Simulation summary

We ran rev-vdW-DF2 on subsurface B interstitial at the Sc-terminated ScSi(010) surface (with c < a < b, 1.7 boron atoms per square nanometre, lowest-energy site up to 2.15 Å beneath the surface) (remark: run without spin, though it may be magnetic; metastable, as a structure with a displaced host atom lies over 1 eV lower) and found that its Δr_max (host atoms) is 0.68 Å and its host-lattice strain energy is 2.00 eV.
When B on Si's site near the interface of SiO2 on Si3N4 (0.8 Å into the amorphous SiO2 from interface 2, at a site bonded to 1 N + 3 O) is calculated with HISS (remark: one site in one model; shallow levels aren't counted), the lowest-formation-energy charge state with the Fermi level at the valence band edge of amorphous Si₃N₄ is 0.00 e and the stable defect charge for the Fermi level at the bottom of the conduction band of amorphous Si₃N₄ is -1 e.
We ran r²SCAN on an O atom (bonded to 3 In and 1 Zn; 2.75 Å from the defect) at interstitial H (charge +1; as a hydroxyl; nearest metals In at 2.6 Å, In at 2.7 Å, In at 2.8 Å, Zn at 3.0 Å and In at 3.1 Å) in In-Zn-O in the amorphous phase (In:Zn at. ratio 1:1) (remark: not checked against measurements; a learned potential made the glass; without the cell's charged background, about 0.2 eV higher per unit of positive charge; with the core hole its sign may differ) and found that its initial-state O 1s core-level binding energy shift relative to the O average in the defect-free film is 0.11 eV and its ΔE_B(O 1s, initial state) with respect to the same site in the defect-free cell is 0.17 eV.
We ran ωB97M-V/SMD//B3LYP-D4 on the first transition state for In–As bond cleavage in In(OH)₂(H₂O)-AsH₂ (InAs cluster model) by HBr in water (3 further explicit waters, etchant at 1 mol/L, its parts already together, a path on which the metal first binds the new group; at this point: In-Br forms) and found that its IAO atomic charge on the departing As atom is -0.13 e.
When a Si atom (bonded to 3 O at 1.60 to 1.62 Å and 1 Si at 2.34 Å; bonded to the added O; 1.4 Å into the amorphous SiO2 from the interface) at a Si dangling bond (backed by two O and one Si) with added O (charge -1; 1.8 Å into the amorphous SiO2 from the interface) in a stack of SiO₂ layer on the (110) surface of silicon is calculated with HSE06 ΔSCF (remark: atoms' shifts narrowly missed their lab check; one small model of the interface; the frozen core made Si's shifts 12% too large in test molecules; includes this model's interface dipole), the Si 2p core-level binding-energy shift ΔE_B from the average peak position inside the pristine silicon is 2.24 eV.
When a vacancy–N defect pair (V_O–N_O) in cubic MgO (Fm3̄m, cubic) (charge 0, spin 1/2, about C2v symmetry, nucleus: Mg with 5 O at 2.02 to 2.10 Å, 3.12 Å from the atom with the most spin, mean of 2 alike) is calculated with r2SCAN on HSE06 geometries (remark: the isotropic part lacks core polarization), the isotropic HFCC of magnesium-25 is -11.7 MHz and the anisotropic ²⁵Mg hyperfine coupling constant b (A∥ = a + 2b) is -1.47 MHz.
When gaseous Al(NEtMe)3 (name: tris(ethylmethylamido)aluminium) is calculated with binary-encounter-Bethe (BEB) theory on G0W0 levels//ωB97X-D3(BJ) (remark: not checked against measurements), the electron energy at the ionization cross section maximum is 72 eV.
We ran r2SCAN ΔSCF on an In atom (with a share of the trapped electrons; neighbours O at 2.08, 2.14 and 2.17 Å; nearest metal In at 2.93 Å; 5.39 Å from the defect) at interstitial H (charge -1; as a hydroxyl; nearest metals Ga at 2.5 Å, In at 2.6 Å, In at 2.6 Å, Ga at 2.6 Å and In at 3.1 Å) in amorphous In-Ga-Zn oxide (In:Ga:Zn = 3:1:1) (remark: not checked against measurements; a learned potential made the glass; metals trap two of the electrons, and in HSE06 such forms are almost never as stable as charge +1; without the cell's charged background, about 0.2 eV higher per unit of positive charge) and found that its E_B(In 3d) − ⟨E_B(In 3d, defect-free film)⟩ is -0.02 eV.
When a P atom (in a molecule with no bond to the surface; bonded to 3 O and C) of intact adsorbed BuPO3H2 on α-cristobalite SiO₂ (101) with a trimethylsiloxy grafting density of 2.4 nm⁻² and a surface OH density of 2.4 nm⁻² (adsorbed at an areal density of 0.61/nm²) is calculated with r2SCAN ΔSCF on r2SCAN+rVV10 geometries (remark: its lab check passed, but had no case like this; one of several forms of this termination), the BE(P 2p3/2) relative to E_vac of the surface prior to adsorption (single-line experimental calibration) is 138.24 eV.
We ran HSE06 on r2SCAN geometries on an O atom (bonded to 3 Ga; 2.84 Å from the defect) at an O vacancy (charge +2; the missing O was bonded to 2 Ga and 1 Zn; nearest metals Zn at 1.9 Å, Ga at 2.5 Å, Ga at 2.8 Å, Ga at 2.8 Å and Ga at 3.2 Å) in Ga-Zn-O in the amorphous phase (Ga:Zn at. ratio 2:1) (remark: such values missed their lab check; a learned potential made the glass) and found that its oxygen-17 quadrupolar coupling C_Q is 6.36 MHz.
We ran PBEsol on a free-standing 1.1 nm thick (11-20) film of Co (P63/mmc) (9 atomic layers, 300 K, current along [0001], by projection on atomic spheres) (remark: a lower magnetic state may have been missed) and found that its ballistic conductance projected onto layer 1 from the top, normalized to the total is 10.2 %, its ballistic conductance projected onto layer 2 from the top, normalized to the total is 10.2 %, its ballistic conductance projected onto layer 3 from the top, normalized to the total is 11.9 %, its ballistic conductance projected onto layer 4 from the top, normalized to the total is 11.7 % and its ballistic conductance projected onto layer 5 from the top, normalized to the total is 11.9 %.
When an O atom (bonded to 2 In and 1 Ga; 3.89 Å from the defect) at interstitial H (charge -1; as H on metal; nearest metals Ga at 1.7 Å, In at 2.2 Å, In at 2.8 Å, Ga at 2.9 Å and Ga at 3.1 Å) in amorphous In-Ga oxide (In:Ga = 2:1) is calculated with r²SCAN (remark: not checked against measurements; a learned potential made the glass; the structure isn't a minimum in HSE06; usually not the lowest form at this charge; without the cell's charged background, about 0.2 eV higher per unit of positive charge; with the core hole its sign may differ), the initial-state O 1s core-level binding energy shift relative to the O average in the defect-free film is -0.42 eV and the ΔE_B(O 1s, initial state) with respect to the same site in the defect-free cell is 0.25 eV.
When a N–Be defect pair (N_C–Be_C) in diamond (C) (charge +1, spin 1, about C3v symmetry, nucleus: C with 4 C at 1.51 to 1.55 Å, 1.51 Å from the atom with the most spin, mean of 6 alike) is calculated with r2SCAN on HSE06 geometries (remark: in a test radical the isotropic part was over 25% off the all-electron value), the A_iso(¹³C) is -0.46 MHz and the dipolar ¹³C hyperfine coupling constant T (A∥ = a_iso + 2T) is 1.91 MHz.
When an O atom (bonded to 2 In and 1 Ga at 1.80 to 2.19 Å) in amorphous In-Ga oxide (In:Ga = 1:5) (defect-free, quenched sample 8) is calculated with r2SCAN with semicore states (remark: such values missed their lab check; a learned potential made the glass), the oxygen-17 quadrupolar coupling C_Q is 4.20 MHz.
We ran ωB97M-V/SMD//B3LYP-D4 with no outer waters on aqueous [WO3(C6H4NO2)(OH)]²⁻ (distorted octahedral, singlet, ligand bound by 1 carboxyl O and 1 ring N; ligand, in any protonation state: picolinate) and found that its HOMO energy is -9.412 eV, its LUMO level (possibly a diffuse orbital) is 0.376 eV, its solvation free energy (continuum model) is -902.0 kJ mol⁻¹ and its total dipole moment (COM origin) is 16.78 D.
When orthorhombic IrSi (Pnma, orthorhombic) (structure type MnP, b < a < c, shear plane (101), shear direction [010], all other σ_ij = 0) is calculated with r²SCAN (remark: past the first instability in r2SCAN), the τ_true(γ = 17.5%) is 11.3 GPa and the τ_true(γ = 21%) is 11.0 GPa.
When the gas-phase dissociative electron attachment e⁻ + CoH(iPr-amd) → Co(iPr-amd) + H⁻ (iPr-amd: N,N'-diisopropylacetamidinato) is calculated with PBE0-D3(BJ)//ωB97X-D3(BJ) (remark: not checked against measurements), the thermochemical reaction threshold ΔE(0 K) is 2.48 eV.
We ran ωB97M-V/SMD//B3LYP-D4 on the transformation of HBr plus Se(GeH₃)(GeH₂OH) into SeH(GeH₃) plus GeH₂Br(OH) under aqueous conditions (1 M undissociated species in pure water, implicit solvent only) (remark: checked against only a few measurements) and found that its Gibbs free energy of reaction at 25 °C is -30.9 kJ mol⁻¹ and its electronic energy change of the reaction is -24.9 kJ mol⁻¹.
When vacancy-mediated vanadium diffusion in cubic NiAl (Pm3̄m, cubic) (on the Al sublattice, in a pair with one Al vacancy) is calculated with PBEsol on r2SCAN geometries (remark: not checked against measurements; in the lowest pair an atom of Ni has filled the Al vacancy and left its own site empty), the vacancy–solute binding energy, positive for attraction is 0.14 eV.
When vanadium (V, which isn't a vacancy) on Hf's site in HfSiO4 (I41/amd) (in its lowest form at each charge) is calculated with HSE06 (remark: the supercell may bias an open shell's anisotropy; not checked against measurements), the ΔE^f (q = 0, hydrostatic, ΔV/V_0 = -1.5%) is -173 meV, the ΔE^f (q = 0, hydrostatic, ΔV/V_0 = +1.5%) is 160 meV, the strain-induced shift in formation energy under -2% in-plane biaxial strain on (001), charge state q = 0 is -330 meV, the strain-induced shift in formation energy under +2% in-plane biaxial strain on (001), charge state q = 0 is 198 meV, the ΔE_form (-1% strain, uniaxial stress ∥ [100], q = 0, most stable orientation) is -69 meV and the ΔE_form (+1% strain, uniaxial stress ∥ [100], q = 0, most stable orientation) is 56 meV.
We ran HSE06 ΔSCF on an N atom (bonded to 1 H at 1.02 Å and 3 Si at 1.87 to 1.94 Å; bonded to the added H; 1.0 Å into the 4H-SiC from the interface at the C face (000-1) of 4H-SiC) at interstitial H (charge +1; at the interface at the C face (000-1) of 4H-SiC) in a stack of nitrided SiO₂ film on the polar 4H-SiC surfaces (remark: atoms' shifts narrowly missed their lab check; one small model of the interface) and found that its N 1s chemical shift relative to the same atom in the absence of the defect is 2.57 eV.
We ran PBEsol ΔSCF on r2SCAN geometries on a Ta–Si defect pair (Ta_Hf–Si_Hf) in HfZrO₄ (Pc, monoclinic) (polar orthorhombic phase, Hf and Zr in alternate (001) planes, charge +1, atom: Si with 4 O at 1.65 to 1.70 Å, part of the defect) (remark: such values missed their lab check; the frozen core may make Si's shifts 10 to 20% too large) and found that its Si 2p XPS chemical shift vs. Si on the Hf site (q = 0) is -0.05 eV.
We ran r2SCAN on HSE06 geometries on Hf on Al's site next to Si on Al's site in alpha-Al2O3 (R-3c) (charge -1, spin 1/2, about C3 symmetry, nucleus: Al with 6 O at 1.78 to 1.99 Å, 3.0 Å from the atom with the most spin, mean of 3 alike) (remark: this charge is never the stable one; the isotropic part lacks core polarization) and found that its isotropic ²⁷Al HFCC is 9.99 MHz and its b(²⁷Al) = (A_∥ − A_iso)/2 is 0.68 MHz.
When a F–Be defect pair (F_C–Be_Si) in 4H-SiC (P6₃mc, hexagonal) (4H polytype, charge 0, spin 1/2, on the hexagonal site of Si and the quasi-cubic site of C, about C1 symmetry, nucleus: F with 2 Si at 1.85 Å, part of the defect, 2.58 Å from the atom with the most spin) is calculated with PBEsol on HSE06 geometries (remark: this charge is never the stable one), the site spin magnetisation (Voronoi-cell integration) is 0.105 electrons.
We ran r2SCAN+rVV10//rev-vdW-DF2 on Si3H8 adsorbed on Si-terminated CoSi2(111) precovered with 0.7 iPr-dad per nm² (1.49 nm² cell, iPr-dad: 1,4-diisopropyl-1,4-diazabutadiene) (remark: the same calculation in rev-vdW-DF2 missed its lab check on clean surfaces; the clean surface's cell may differ in width) and found that its ΔE_ads relative to the clean surface (positive = weaker adsorption) is -0.15 eV.
When an O atom (bonded to 1 In and 2 Ga; 3.94 Å from the defect) at an O vacancy holding two H (charge 0; as two H on metals; the missing O was bonded to 1 In and 2 Ga; nearest metals Ga at 2.0 Å, Ga at 2.2 Å, In at 2.3 Å, Ga at 2.8 Å and Ga at 3.5 Å) in In-Ga-O in the amorphous phase (In:Ga at. ratio 1:2) is calculated with r²SCAN (remark: not checked against measurements; a learned potential made the glass; with the core hole its sign may differ), the initial-state O 1s core-level binding energy shift relative to the O average in the defect-free film is -0.07 eV and the ΔE_B(O 1s, initial state) with respect to the same site in the defect-free cell is -0.04 eV.
We ran r2SCAN+rVV10 on the etch reaction FeCl2(s) + CH3CN(g) → FeCl2(CH3CN)(g) of solid FeCl₂ (C2/m) and found that its overall reaction energy, normalised to the number of atoms removed is 1.07 eV.
We ran DD-PBE0 on HSE06 geometries on a vacancy–S defect pair (V_O–S_O) in β-Ga₂O₃ (C2/m, monoclinic) (charge +1, spin 1/2, on the O site with 3 Ga at a mean 1.91 Å and the O site with 3 Ga at a mean 1.91 Å, about C1 symmetry, nucleus: O with 4 Ga at 1.92 to 2.08 Å, 4.23 Å from the atom with the most spin) (remark: this charge is never the stable one) and found that its isotropic ¹⁷O HFCC is -29.5 MHz, its ¹⁷O dipolar hyperfine coupling T (A∥ = a_iso + 2T) is -3.26 MHz, its ¹⁷O quadrupole coupling constant is -2.68 MHz and its site spin magnetisation (Voronoi-cell integration) is 0.024 electrons.
When the etch step (*Si)3Si(OCH3) + HCl(g) → (*Si)2SiCl(OCH3) + *SiH (HCl breaking the Si-Si back bond) on H-terminated Si(111) (one H per surface Si atom) (periodic slab with a lateral area of 1.15 nm²) is calculated with HSE06-D3(BJ)//r2SCAN+rVV10 (remark: its k-points omit Γ, so the gap may be too wide), the calculated initial thin-slab band gap including surface states is 1.84 eV, the HOMO level of the slab before the etch step (E_vac = 0) is -5.12 eV, the slab LUMO energy vs. vacuum before the reaction step is -3.28 eV, the calculated thin-slab band gap including surface states at the transition state is 1.88 eV and the calculated band gap of the thin slab with adsorbed products, including surface states is 1.91 eV.
We ran ωB97M-V/SMD//B3LYP-D4 on the first transition state in the aqueous cleavage of the Si-O bond of SiF3-OAl(OH)2(H2O) (a cluster model of a silicate of Al) by HF2⁻ (3 further explicit waters, etchant at 1 mol/L, associative path; at this point: Si-F forms) and found that its Si(central)–O(leaving) Wiberg index is 0.88, its IAO charge on the central Si atom is 2.07 e, its IAO atomic charge on the departing O atom is -1.06 e and its bond order (Wiberg) of the nascent Si–F bond is 0.14.
We ran r2SCAN+rVV10 on the reaction O-H* + MoCl5 → O-MoCl4* + HCl (first ligand exchange) on hydroxylated monoclinic HfO2(-111), with 2.3 terminal OH and 2.3 bridging OH per nm² (1.31 nm² cell) (remark: this method missed its lab check on barriers; a higher saddle may lie on the way; a lower path may exist; other bonds change too) and found that its energy barrier measured from the adsorbed state is 1.33 eV.
When a F–Zn defect pair (Fᵢ–Zn_Ga) in wurtzite GaN (charge 0, C1 symmetry, local vibrational mode: the 2nd highest of 2, mainly a stretch of Zn-F, in a phonon gap) is calculated with PBEsol at r2SCAN's lattice (remark: its lab check passed, but had no case like this; the structure may be metastable in r2SCAN), the ω_harm (72-site cell, 1 k-point) is 389 cm^-1.